Calculated properties

- Cu/AlN(101̄0) (single adatom, bare surface): HSE06+D3(BJ)//r²SCAN+rVV10 (remark: the same calculation in r2SCAN+rVV10 missed its lab check on metal adatoms) adatom adsorption energy, E_ads = E(slab+atom) − E(slab) − E(atom) -2.177 eV